Computed values

CH3C(CH3)NH adsorbed on Hf/N-terminated HfN(100) by r2SCAN+rVV10//rev-vdW-DF2 (remark: the same calculation in rev-vdW-DF2 missed its lab check) => ΔE_ads (negative for stable adsorption) -2.24 eV, energy of formation from CH4(g), NH3(g) and H2(g) 1.28 eV
single sheet of AlSe in the GaSe structure type on a polar single sheet of Ga2Se3 in the α-In2Se3 structure type, 1×1 on 1×1 cells, the polar layer strained to fit, the polar layer's dipole away from GaSe-type AlSe, which lies on its sixfold side by HSE06 on r2SCAN+rVV10 geometries (remark: not checked against measurements) => theoretical band gap 1.63 eV
aqueous cleavage of the Si-Si bond of SiH(OSiH3)2-SiH3 (a cluster model of silicon's native oxide) by water (helped by NH3), 3 further explicit waters, etchant at 1 mol/L, associative path by r2SCAN-D4/SMD//B3LYP-D4 (remark: this method missed its lab check; the change with temperature is unreliable) => log10 of the per-bond transition state theory rate in s⁻¹ at 80 °C in 1 M etchant 4.0
cubic niobium metal in Im-3m, B interstitial (B_i), under 1 bar each of B2H6 and H2, if no compound forms by PBEsol on rescaled r2SCAN geometries (remark: the same calculation in r2SCAN missed its lab check on heats of solution; beyond the dilute limit, so only a formal value) => log10 of the equilibrium concentration of dissolved B in atoms per host atom at 100 °C 5.3, log10 of the equilibrium concentration of dissolved B in atoms per host atom at 400 °C 5.4, log10 of the equilibrium concentration of dissolved B in atoms per host atom at 800 °C 5.6
reaction Hf(CH3O)(MeCp)2(CH3)(g) + SiH2Cl2(g) → HfSi(s) + 2 cyclo[C(CH2)CHCHCHCH](g) + HCHO(g) + H2(g) + CH4(g) + 2 HCl(g) by rev-vdW-DF2 (remark: this method missed its lab check, putting depositions too far uphill) => electronic reaction energy ΔEr 6.50 eV, reaction Gibbs energy at 200 °C with all gaseous species at partial pressures of 1 bar 2.74 eV, reaction Gibbs energy at 300 °C with all gaseous species at partial pressures of 1 bar 2.06 eV, reaction Gibbs energy at 400 °C with all gaseous species at partial pressures of 1 bar 1.38 eV
gaseous Fe(CO)3(PF3), name: tricarbonyl(trifluorophosphine)iron by ωB97M-V without VV10//ωB97X-D3(BJ) (remark: a ground state's spin is unsure) => magnitude of the dipole moment 1.55 D
W in Im-3m, randomly placed Re atoms on W sites, 25.0 per 100 lattice sites by PBEsol => mass per unit volume 20.0 g/cm^3, relative volume difference from the pristine crystal with the same number of sites (uncertain by 0.5 percentage points or more) -1.4 %
antiparallel bilayer of GaSe-type AlSe in AbbA AccA stacking, sites lettered from the bottom, anions in capitals by rev-vdW-DF2 (remark: not checked against measurements; sensitive to the choice of valence shells) => energy relative to AbbA BaaB stacking 62.81 meV per unit cell, interlayer distance between facing atomic planes 3.858 Å
bare Mo(110) surface, band of the bend of SiH bonded to three Mo (the lower in wavenumber of 2 such; one mode per cell) at the reacting site before the step SiH3* → SiH2* + H* (earlier: SiH4 dissociates at its bond to H), 1.1 nm² cell by r2SCAN+rVV10 (remark: such values missed their lab check in r2SCAN+rVV10) => harmonic vibrational frequency 505 1/cm, harmonic wavenumber after deuteration (H → D) 380 1/cm
InAlP2 (P-4m2) with Zn on 3.12% of the In sites (3.4×10²⁰ cm⁻³), ordered alloy, periodic array of neutral dopants, at the undoped r2SCAN lattice, no spin-orbit coupling by LAK on r2SCAN geometries (remark: not checked against measurements) => impurity scattering potential for holes (rms matrix element times cell volume) at q = 0.48 Å⁻¹ and 0.17 eV from the valence band edge 130 eV Å³
amorphous In-Zn-O with In:Zn = 2:1, O atom (of those within 4 Å) whose 1s level changes most at an O vacancy holding one H (charge -1; with two electrons trapped on metals) by HSE06 on r2SCAN geometries (remark: such values missed their lab check; a learned potential made the glass; most sites may ionize in a larger cell; some sites aren't minima in HSE06; some sites include a lasting rearrangement of the glass; most sites are probably less stable than at charge +1) => mean absolute ¹⁷O NQCC (C_Q) for the 3 sites with a first coordination shell of 3 In and 1 Zn 2.46 MHz, ⟨abs(C_Q)⟩ of ¹⁷O over 5 sites bonded to 4 In 2.43 MHz
gas-phase protolysis SiH(N(CH3)2)3 + HCOOH → SiH(N(CH3)2)2(OCHO) + HN(CH3)2 by ωB97M-V//ωB97X-D3(BJ) => κ_Eck at 100 °C for the highest-lying TS 1, κ_Eck at 200 °C for the highest-lying TS 1, κ_Eck at 300 °C for the highest-lying TS 1, κ_Eck at 400 °C for the highest-lying TS 1